ε-HfH2 in I4/mmm (-0.8% biaxial strain in the (001) plane) was studied in r²SCAN, where its calculated electronic band gap equals 0.00 eV.
Experimentally, unstrained SiC (3C, F-43m) has a hole mass of 0.45 m_e. 3C-silicon carbide (biaxial ε∥ = +1%, (001) plane) was studied in r²SCAN, where its orientationally averaged effective hole mass (harmonic average) equals 0.455 m0.
B1 barium sulfide (biaxial ε∥ = -1%, (001) plane) was studied in PW91, where its orientationally averaged effective hole mass (harmonic average) equals 0.590 m0.
In the lab, InP (F-43m) shows a band gap of 1.41 eV (zincblende, 0 K). Within GW (G0W0 from PBE), InP (indium phosphide) is found to have a calculated electronic band gap of 1.29 eV.